Computed values

| crystal | space group | system | theory | remark | result |
|---|---|---|---|---|---|
| SiAl2 | P-3m1 | neutral Si vacancy, 27-atom cell | PBE | - | DOS within ~0.4 eV of EF 0.417 states/eV per atom |
| orthorhombic Nb2MoReS8 | Pmm2 | neutral V_Nb (site 2 of 2), 24-atom host supercell | r²SCAN+D3(BJ) | - | DOS within ~0.4 eV of EF 0.538 states/eV per atom |
| trigonal potassium hexafluorotitanate (K2TiF6) | P-3m1 | (10-10) facet, 9.9 Å slab | r2SCAN | - | calculated band gap Eg 5.45 eV |
| orthorhombic In4Al2B2SbAs7 | Amm2 | - | LDA | - | calculated band gap Eg 0.23 eV |
| rhombohedral ZrNb3C4 | R-3m | - | PBEsol | - | a 3.182 Å; cell parameter along the c axis 31.20 Å |
| monoclinic HZO (HfZrO4) | P21/m | (001) facet, 21.4 Å slab | HSE06@PBE | doubtful: the cells may differ in a second way, such as a distortion that only some of them made, so their differences needn't come from the stated change | calculated smallest direct gap 5.560 eV |
| cubic WOs2Al | Fm-3m | Si_Al, 1 out of 8 | PBE | - | a 6.160 Å; average of the 8 shortest interatomic distances from the doping site 2.585 Å; volumetric strain based on volume per atom -0.078 % |
| RhSi | P21/c | (010) surface, 9.2 Å film | PBE | - | DOS within ~0.2 eV of EF 0.316 states/eV per atom |
| rhombohedral Au6AsPS6 | R3 | - | PBEsol | - | static εr 12.2 |
| monoclinic Sc3Zn2InO8 | Cm | neutral V_O (site 5 of 8), 28-atom supercell, referenced to the pure elements | PBE | doubtful: it includes the strain energy of another functional's geometry | E_f 4.06 eV |
| monoclinic MoWTe4 | C2/m | - | rev-vdW-DF2 | - | formation enthalpy -0.16 eV per atom |
| monoclinic Sc4Se3Te3 | P2/m | atomically thin sheet, 2-layer stack | MACE-MPA-0+D3(BJ) (machine-learned potential) | - | cleaving energy 0.41 J m-2 |
| vacancy-ordered double perovskite cesium hexachlorostannate(110) surface | - | 11.0 Å slab | PBEsol+D3(BJ) | doubtful: it includes the strain energy of another functional's geometry | surface energy per unit area 0.28 J m-2 |
| tetragonal Y2PCl3 | P4/mmm | O_P, 1 out of 4 | PBEsol | - | a 5.479 Å; cell parameter along the c axis 5.203 Å; average of the 4 shortest interatomic distances from the doping site 2.693 Å; volumetric strain based on volume per atom -0.250 % |
| cubic cesium silver bismuth iodide (Cs2AgBiI6) | Fm-3m | - | PBEsol | - | formation enthalpy -1.04 eV per atom |
| orthorhombic CaPdAuSi2 | F222 | - | r2SCAN | doubtful: it includes the strain energy of another functional's geometry | excess enthalpy over a mechanical mixture of I4/mmm CaPd2Si2 and I4/mmm CaAu2Si2 4.102 meV atom⁻¹ |
| orthorhombic Ni2CuSn(100) surface | Ama2 | 8.5 Å slab | r2SCAN | doubtful: it includes the strain energy of another functional's geometry | surface energy per unit area 1.29 J m-2 |
| tetragonal Ge5Si | I-4m2 | - | PBE | - | volume 23.3 Å3/atom |
| hexagonal SnSSe | P63mc | atomically thin sheet, 2-layer stack | PBE+D3(BJ) | doubtful | electron affinity 5.69 eV |
| ZnSe | - | (110) film, about 12 Å thick | PBE | - | VBM depth below vacuum 5.70 eV |
| tetragonal Rb2SiBrI5(100) surface | I4mm | 7.9 Å slab | PBEsol | - | electron affinity 5.00 eV |
| Si4Ge3Sn | P3m1 | - | PBE | - | DOS within ~0.4 eV of EF 0.081 states/eV per atom |
| tetragonal Mn2Al5(100) surface | P4/mbm | 4.4 Å slab | PBEsol | - | DOS within ~0.2 eV of EF 0.768 states/eV per atom; degree of spin polarisation around EF -18.98 %; maximum local spin moment 2.705 μ_B |
| rock-salt niobium carbide | Fm-3m | Ta_Nb, 1 out of 16 | r2SCAN | - | substitutional energy -0.08 eV |